At the DFT (r2SCAN) level, TaBO$_4$ (I4$_1$/amd, No. 141) (temperature: 300, grain: 1000) shows a largest eigenvalue of κ$_{lat}$ (r2SCAN, phonon BTE, T = 300 K) of 52.05 W/mK, an average lattice thermal conductivity κ$_L$ at 300 K without isotope scattering (Boltzmann transport equation, r2SCAN) of 46.27 W/mK, a four-phonon contribution to the total scattering rate of heat-carrying phonons at 300 K (BTE, r2SCAN) of 2.3 %, a mean free path above which phonons carry half of the heat at 300 K (Boltzmann transport, r²SCAN) of 185.7 nm, an aa component of the lattice thermal conductivity tensor at 300 K (BTE with r2SCAN force constants) of 43.13 W/mK and a κ$_L$ along b at 300 K (r2SCAN, phonon BTE) of 43.13 W/mK.
At the DFT (r2SCAN) level, Be$_2$B$_2$O$_5$ (Cmc2$_1$, No. 36) (temperature: 300) shows a largest eigenvalue of κ$_{lat}$ (r2SCAN, phonon BTE, T = 300 K) of 87.53 W/mK, an average lattice thermal conductivity κ$_L$ at 300 K without isotope scattering (Boltzmann transport equation, r2SCAN) of 65.60 W/mK, a four-phonon contribution to the total scattering rate of heat-carrying phonons at 300 K (BTE, r2SCAN) of 2.3 %, a mean free path above which phonons carry half of the heat at 300 K (Boltzmann transport, r²SCAN) of 132.9 nm, an aa component of the lattice thermal conductivity tensor at 300 K (BTE with r2SCAN force constants) of 45.00 W/mK and a κ$_L$ along b at 300 K (r2SCAN, phonon BTE) of 61.86 W/mK.
At the DFT (r2SCAN) level, Be$_3$Si$_2$O$_7$ (P2$_1$, No. 4) (temperature: 300) shows a largest eigenvalue of κ$_{lat}$ (r2SCAN, phonon BTE, T = 300 K) of 52.11 W/mK, an average lattice thermal conductivity κ$_L$ at 300 K without isotope scattering (Boltzmann transport equation, r2SCAN) of 38.75 W/mK, a four-phonon contribution to the total scattering rate of heat-carrying phonons at 300 K (BTE, r2SCAN) of 3.0 %, a mean free path above which phonons carry half of the heat at 300 K (Boltzmann transport, r²SCAN) of 164.1 nm, an aa component of the lattice thermal conductivity tensor at 300 K (BTE with r2SCAN force constants) of 34.63 W/mK and a κ$_L$ along b at 300 K (r2SCAN, phonon BTE) of 52.11 W/mK.
At the DFT (r2SCAN) level, RaMnO3 (P63/mmc) (temperature: 300) (remark: without scattering by spins) shows a largest eigenvalue of κ$_{lat}$ (r2SCAN, phonon BTE, T = 300 K) of 47.08 W/mK, an average lattice thermal conductivity κ$_L$ at 300 K without isotope scattering (Boltzmann transport equation, r2SCAN) of 18.05 W/mK, an aa component of the lattice thermal conductivity tensor at 300 K (BTE with r2SCAN force constants) of 3.46 W/mK, a κ$_L$ along b at 300 K (r2SCAN, phonon BTE) of 3.46 W/mK and a c-axis lattice thermal conductivity at 300 K from the Boltzmann transport equation with r2SCAN of 47.08 W/mK.